Calculated properties

Formula  Space group  System  Functional  Nearest-neighbor N-O distance (charge state +3) [angstrom]  Nearest-neighbor N-O distance (charge state +2) [angstrom]  Nearest-neighbor N-O distance (charge state +1) [angstrom]  Nearest-neighbor N-O distance (charge state -1) [angstrom]
triclinic ZrHfO<sub>4</sub>  P-1  N interstitial, an ordered alloy  DD-RSH-CAM  1.23  1.32  1.40  1.47